beta-Nb2C (P-31m): calculated and measured properties

### Lattice constant c
| source | value | notes |
|---|---|---|
| r²SCAN | 4.948 Å | calculated |
| GGA-PBEsol | 4.919 Å | calculated |
| experiment | 4.972 Å | hexagonal |

### Lattice constant a
| source | value | notes |
|---|---|---|
| GGA-PBEsol | 5.378 Å | calculated |
| r²SCAN | 5.431 Å | calculated |
| experiment | 5.417 Å | hexagonal |